{"compound": "La₄SnSb₂", "space_group": "I4̄2d, #122", "system": "neutral antimony vacancy (V(Sb)), 28-atom cell, chemical potentials of the pure elements", "method": "r2SCAN meta-GGA", "formation energy [eV]": 4.13}